IrNi3 (Pmm2)
functional: PBEsol
density: 13.29 g/cm3
average nearest-neighbor distance ⟨dNN⟩: 2.505 Å
unit cell dimension a: 2.577 Å
lattice parameter b: 4.110 Å
lattice parameter c: 4.345 Å
average of the 12 shortest interatomic distances from the Ni site: 2.533 Å

monteponite (CdO)
functional: r2SCAN+D3(BJ)
density: 8.183 g/cm3
average nearest-neighbor distance ⟨dNN⟩: 2.353 Å
unit cell dimension a: 4.706 Å
average of the 2 shortest interatomic distances from the Cd site: 2.353 Å
observed: density 8150 kg/m³ (cubic, 298 K), a = 4.69 Å

InAgO (Cmme)
functional: r²SCAN
density: 6.901 g/cm3
average nearest-neighbor distance ⟨dNN⟩: 2.151 Å
unit cell dimension a: 6.295 Å
lattice parameter b: 8.567 Å
lattice parameter c: 4.261 Å
average of the 2 shortest interatomic distances from the Ag site: 2.091 Å

tetragonal BiOCl (P4/nmm)
functional: PBE+D3(BJ)
density: 7.706 g/cm3
average nearest-neighbor distance ⟨dNN⟩: 2.579 Å
unit cell dimension a: 3.913 Å
lattice parameter c: 7.331 Å
average of the 17 shortest interatomic distances from the Cl site: 3.431 Å
observed: density 7.72 g/cm³ (288 K), a = 3.891, c = 7.369 Å (tetragonal)

BAlPSb (P3m1)
functional: PBE
density: 3.998 g/cm3
average nearest-neighbor distance ⟨dNN⟩: 2.171 Å
unit cell dimension a: 3.784 Å
lattice parameter c: 6.383 Å
average of the 4 shortest interatomic distances from the B site: 2.245 Å

Al2TaNbSe8 (C2/m)
functional: LDA
density: 6.335 g/cm3
average nearest-neighbor distance ⟨dNN⟩: 2.494 Å
unit cell dimension a: 11.26 Å
lattice parameter b: 7.089 Å
lattice parameter c: 6.314 Å
β angle of the conventional unit cell: 93.22 °

Cd3MgZnSeTe4 (C222)
functional: r²SCAN
density: 5.236 g/cm3
average nearest-neighbor distance ⟨dNN⟩: 2.699 Å
unit cell dimension a: 6.379 Å
lattice parameter b: 31.68 Å
lattice parameter c: 6.381 Å
average of the 4 shortest interatomic distances from the Mg site: 2.786 Å

NaSbP2 (Fd-3m)
functional: PBE
density: 1.829 g/cm3
average nearest-neighbor distance ⟨dNN⟩: 3.046 Å
unit cell dimension a: 11.45 Å
average of the 20 shortest interatomic distances from the Na site: 4.831 Å

HfZrO4 (C2/m), C2/m order with 75% unlike pairs
functional: r²SCAN
density: 6.550 g/cm3
average nearest-neighbor distance ⟨dNN⟩: 2.058 Å
unit cell dimension a: 11.32 Å
lattice parameter b: 3.996 Å
lattice parameter c: 7.993 Å
β angle of the conventional unit cell: 110.7 °

rock-salt ZnS
functional: PBEsol
density: 5.109 g/cm3
average nearest-neighbor distance ⟨dNN⟩: 2.511 Å
unit cell dimension a: 5.022 Å
average of the 6 shortest interatomic distances from the Zn site: 2.511 Å
observed: ZnS (phase not stated): density 4 g/cm³ (powder, typical pigment grade)

W3Zr4MoSi8 (Pm)
functional: PBEsol
density: 8.224 g/cm3
average nearest-neighbor distance ⟨dNN⟩: 2.477 Å
unit cell dimension a: 6.667 Å
lattice parameter b: 3.737 Å
lattice parameter c: 10.03 Å
β angle of the conventional unit cell: 91.33 °

CdHgSSe (P3m1)
functional: PBE
density: 6.191 g/cm3
average nearest-neighbor distance ⟨dNN⟩: 2.610 Å
unit cell dimension a: 4.318 Å
lattice parameter c: 7.043 Å
average of the 4 shortest interatomic distances from the Hg site: 2.645 Å

Sn4C3Ge (Amm2)
functional: r²SCAN
density: 6.370 g/cm3
average nearest-neighbor distance ⟨dNN⟩: 2.261 Å
unit cell dimension a: 3.739 Å
lattice parameter b: 7.587 Å
lattice parameter c: 10.72 Å
mean first-shell distance at the Sn site: 2.262 Å

Pb3HgS4 (R-3m)
functional: PBE
density: 7.699 g/cm3
average nearest-neighbor distance ⟨dNN⟩: 2.931 Å
unit cell dimension a: 4.187 Å
lattice parameter c: 40.51 Å
average of the 6 shortest interatomic distances from the S site: 2.950 Å

Mg2SnGeO6 (R3)
functional: PBE
density: 5.137 g/cm3
average nearest-neighbor distance ⟨dNN⟩: 1.978 Å
unit cell dimension a: 5.180 Å
lattice parameter c: 14.02 Å
mean first-shell distance at the Mg site: 2.101 Å

Ge3TiO8 (C2/m)
functional: r²SCAN
density: 5.655 g/cm3
average nearest-neighbor distance ⟨dNN⟩: 1.892 Å
unit cell dimension a: 8.914 Å
lattice parameter b: 5.815 Å
lattice parameter c: 4.461 Å
β angle of the conventional unit cell: 90.24 °